{"compound": "B₂Se₃ (boron selenide)", "space_group": "Cc", "system": "(13-3) surface plane", "method": "DD-RSH-CAM, as a correction to r2SCAN", "ionisation potential of the most stable crystal face calculated with DD-RSH-CAM [eV]": 5.61, "EA (DD-RSH-CAM) [eV]": 3.51}